First-principles data

Formula & Symmetry & System & measured & Functional & Remark & ΔEf [eV per atom] \\
\hline
SrCaZr3O8 & Cm, monoclinic & - & - & r2SCAN meta-GGA & - & -3.57 \\
Co4AgRu5 & P4/mmm, tetragonal & - & - & DFT (PBEsol) & - & 0.26 \\
La2Cu2PbSn & P-6m2 & - & - & r2SCAN meta-GGA & - & -0.61 \\
ScSb2O4Cl & P4/mmm & - & - & LAK & - & -2.25 \\
ordered Zr0.5Hf0.5S1.75Se0.25 & Cm, monoclinic & - & - & DFT (PBEsol) & - & -1.55 \\
ZrI2 (zirconium diiodide) & P-3m1, trigonal & - & ZrI2 (phase not stated): formation enthalpy -259 kJ/mol (298 K) & HSE06+D3(BJ) & doubtful: it includes the strain energy of another functional's geometry & -1.20 \\
ZrRh4Ga3 & R-3m, rhombohedral & - & - & PET-MAD-S 1.6 (machine-learned potential) & - & -0.82 \\
FePd4In5 & P4/mmm, tetragonal & - & - & r2SCAN meta-GGA & doubtful: it includes the strain energy of another functional's geometry & -0.37 \\
TaVSi & P-62m, hexagonal & - & - & PET-OMat-S (machine-learned potential) & - & -0.56 \\
Ta6FeBi2 & P-62m & - & - & r2SCAN+rVV10 & - & 0.31 \\
MgZn3Se2Te2 & P3m1 & - & - & rSCAN & doubtful: it includes the strain energy of another functional's geometry & -0.76 \\
TaMoRuCo5 & Pmm2, orthorhombic & - & - & DFT-LDA & doubtful: it includes the strain energy of another functional's geometry & -0.19 \\
ordered In0.5Ga0.5P0.25Sb0.75 & R-3m, rhombohedral & - & - & HSE06 hybrid DFT & - & 0.02 \\
TaPtS3Se & P3m1, trigonal & - & - & r2SCAN+rVV10 & - & -0.79 \\
CoNi & C2/m, monoclinic & - & - & SCAN & doubtful: it includes the strain energy of another functional's geometry & -0.01 \\
TaPd & Pm-3m, cubic & - & - & SCAN & - & 0.01 \\
C22H15Cl2O6P & P1 & - & - & HSE06+D3(BJ) & doubtful: it includes the strain energy of another functional's geometry & -0.29 \\
FeSnSi2 & Cmcm & - & - & revTPSS & doubtful: it includes the strain energy of another functional's geometry & -0.12 \\
LuCu6O8 & Fm-3m, cubic & - & - & HSE06 hybrid DFT & - & -0.95 \\
GeSi6C3 & R3m & - & - & HSE06 hybrid DFT & doubtful: it includes the strain energy of another functional's geometry & 0.27 \\
C16H22Br6F2N2Si & P-1 & - & - & rVV10 & - & -0.36 \\
Tl2MnFCl3 & Immm & - & - & HSE06 hybrid DFT & not the ground state & -1.58 \\
SnBiSbTe4 & P2_1/m, monoclinic & - & - & rev-vdW-DF2 & - & -0.21 \\
In4GaP4Bi & R3m, rhombohedral & - & - & DFT (PBEsol) & - & -0.14 \\
scheelite-type BaMoO4 & I41/a & - & formation enthalpy -1545.6 kJ/mol (precipitated) & HSE06 hybrid DFT & - & -2.62 \\
Ta2Nb7 & C2/m & - & - & HSE06 hybrid DFT & - & 0.00 \\
PdIn5 & P4/mmm & - & - & optB88-vdW & doubtful: it includes the strain energy of another functional's geometry & -0.14 \\
ordered Ga0.5Al0.5P0.75Sb0.25 & Cm, monoclinic & - & - & r2SCAN meta-GGA & - & -0.50 \\
Mg3Cd3SSe5 & P3m1 & - & - & PET-OMat-S (machine-learned potential) & - & -0.96 \\
ordered Ba0.5Ca0.5HgBi2 & Imma, orthorhombic & - & - & PET-OMAD-S (machine-learned potential) & - & -0.48 \\
MgCd5ZnTe7 & R3m, rhombohedral & - & - & PET-OMAD-S (machine-learned potential) & - & -0.44 \\
ScMn2Ga5 & I4/mmm, tetragonal & ferromagnetic & - & r2SCAN meta-GGA & doubtful: it includes the strain energy of another functional's geometry & -0.35 \\